DFT results

- ordered Mg₀.₂₅Zn₀.₇₅O (space group Cc, no. 9): PBEsol+D3(BJ) (remark: doubtful: it includes the strain energy of another functional's geometry) ΔE vs. Pc order 0.120 meV per atom